Computed values

tetragonal YZnSn2 (100) surface (P4/nmm, No. 129), 8.6 Å thick film | HSEsol (remark: doubtful: it includes the strain energy of another functional's geometry) | specific surface energy 1.0 J m-2
rhombohedral barium titanate (R3m, No. 160), Cr_Ti, 1 of 9 replaced | r²SCAN | cell length a 5.666 Å | cell parameter along the c axis 6.975 Å | average bond length at the dopant site (6 nearest neighbors) 1.982 Å | relative change in mean atomic volume -0.730 %
monoclinic Si2Ge3C3 (Cm, No. 8) | PET-OMAD-S+D3(BJ) (machine-learned potential) | v_t (polycrystal) 4.783 km/s | Debye characteristic temperature from elastic data 664.2 K
orthorhombic VW5Mo6 (001) surface (Immm, No. 71), 13.3 Å thick film | r²SCAN+SOC | DOS within ~0.2 eV of E_F 0.606 states/eV per atom
tetragonal CaPd12Sn3 (P4/mmm, No. 123) | HSE | DOS within ~0.4 eV of E_F 0.304 states/eV per atom | G_H 54.98 GPa | polycrystalline Young's modulus (Hill) 145.9 GPa | elastic modulus C11 195.7 GPa | elastic modulus C12 109.5 GPa | elastic modulus C13 115.8 GPa
Ti2PdSi2 (C2/m), As substituting for Si (next to 3 Pd, 1 Si and 5 Ti), 1 in 12 | r²SCAN+SOC | DOS within ~0.4 eV of E_F 0.575 states/eV per atom
SrCoRuGe2 (I-4m2), Ir substituting for Co, 1 in 5 | PET-OMat-S (machine-learned potential) | substitution energy -0.7 eV
MgBeSe2 (Cm), Cl substituting for Se (next to 1 Be), 1 in 24 | PBEsol0 | computed largest eigenvalue gap in the neighborhood of the Fermi level 2.150 eV | computed energy separation between the highest filled and lowest empty states 1.855 eV | total spin moment m_s of the cell 1 μB | largest local magnetic moment (spin contribution) 0.161 μB
hexagonal YPtP (11-20) surface (P-6m2, No. 187), 6.1 Å thick film | GGA-PBEsol | specific surface energy 1.6 J m-2
rhombohedral ScHI2 (R3m, No. 160) | r²SCAN+D3(BJ) | cell length a 3.800 Å | cell parameter along the c axis 22.75 Å | D_calc 5.251 g/cm3 | mean nearest-neighbour (NN) spacing 2.584 Å | mean Sc–neighbor distance (3 nearest neighbors) 2.194 Å
tetragonal SrNbNO2 (100) surface (I4cm, No. 108), 5.5 Å thick film | SevenNet-0 (machine-learned potential) | specific surface energy 0.8 J m-2
tetragonal La4CuZn (110) surface (P4/mmm, No. 123), 5.2 Å thick film | GGA-PBEsol | electron work function 3.0 eV